PBE0@PBE gives Y2WO6 (Ccce) a calculated direct band gap of 5.327 eV.